Computed values

compound	symmetry	functional	total m_s (with SOC) [μB per formula unit]
hexagonal Hf5Ga3	P63/mcm, hexagonal	r2SCAN meta-GGA	0.91